Sc5Ga2N7 in R-3m; PET-OMat-S (machine-learned potential); cell volume per atom: 11.0 Å^3/atom